Calculated properties

| compound | symmetry | system | theory | remark | result |
|---|---|---|---|---|---|
| Cr6Rh5Pt | Immm, orthorhombic | - | LDA | doubtful: the run may have ended in a false, metastable or unconverged electronic or spin state | largest spin moment on one atom 0.000 μB |
| SrCoZnP | P4/nmm, tetragonal | (101) slab, slab thickness = 10.6 Å | PBEsol | - | net magnetic moment 0.00 μB/atom |
| YPd2Si | P6_3/mmc, hexagonal | neutral Y_i defect, simulation box of 32 atoms | r2SCAN+SOC | - | density of states within about 0.4 eV of the Fermi level 0.479 states/eV per atom |
| Na2Cu2ZrS4 | C2/m | (001) surface, 13.0 Å film | r2SCAN | - | ionization energy 2.67 eV |
| LiCrBr4 | P2/m, monoclinic | nanosheet, 1 ML | rVV10 | - | cleavage energy 0.29 J/m2 |
| CaPb2Te3 | Immm, orthorhombic | (010) slab, slab thickness = 12.8 Å | HSE06 | - | electron affinity 2.94 eV |
| CsNaHgF6 | P312, trigonal | (11-20) slab, slab thickness = 8.9 Å | PBEsol | - | mean distance to the nearest neighbour 2.118 Å; distance between the film's outermost nuclei 8.116 Å; shortest distance between two atoms 1.947 Å |
| CaRhAsF | P4/nmm | - | PET-MAD-S 1.6 (machine-learned potential) | without LO-TO splitting | highest zone-center phonon frequency 307 cm-1 |